Simulation summary

Fe5PtNi4 in P4/mmm by DFT-PBEsol → volume 11.4 Å³/atom
MnZnS2 in Cm by RPBE → largest spin moment on one atom 3.958 μB
Li4YTaO6 in C2, +2.4% [100] uniaxial strain by PBE0@PBE → calculated band gap 6.60 eV
PtSn2S6, freestanding sheet by DFT-PBE → electron affinity 4.89 eV
rock salt SnSb, +2.4% biaxial (001) strain at constant perpendicular cell length by PBE+D3(BJ) → lowest optical phonon at the zone centre (negative if imaginary) 40.17 cm⁻¹
In2GaP3 in Imm2, -0.8% uniaxial strain along [010] by PET-OMAD-S (machine-learned potential) → volume 23.4 Å³/atom
TiOCl, freestanding sheet by DFT-r2SCAN → work function 5.17 eV
TiAlN2 in P4/mmm by DFT-PBEsol → lowest optical phonon at the zone centre (negative if imaginary) 283.2 cm⁻¹